With r2SCAN+rVV10, we obtain for the etch step (*CH2)2(*O)SiF + CH3F(g) → (*CH2)(*O)SiF2 + *CH2(CH3) (CH3F breaking the Si-C back bond; CH2 in place of two of the site's O neighbours) on OH-terminated α-cristobalite SiO2(101) (4.9 single silanols/nm²) (1.63 nm² cell) a Si-F separation at the saddle point (bond formed in the reaction) of 1.77 Å, a C-C distance at the transition state (a bond that the reaction forms) of 2.54 Å, an interatomic F-C distance in the activated complex (bond cleaved by the reaction) of 2.24 Å, an interatomic Si-C distance in the activated complex (bond cleaved by the reaction) of 1.89 Å and an ω_imag at the TS, lower bound on its absolute value of 370 1/cm.

With r2SCAN+rVV10, we obtain for the etch step (*Si)2(*SiH)SiH + HF(g) → (*Si)(*SiH)SiHF + *SiH (HF breaking the Si-Si back bond) on Si(100)-(2×1), with one H on each dimer atom (1.18 nm² cell) a Si-F separation at the saddle point (bond formed in the reaction) of 2.06 Å, a Si-H separation at the saddle point (bond formed in the reaction) of 1.68 Å, an interatomic F-H distance in the activated complex (bond cleaved by the reaction) of 1.36 Å, a Si–Si distance at the saddle point, bond broken by the reaction of 2.69 Å and an ω_imag at the TS, lower bound on its absolute value of 792 1/cm.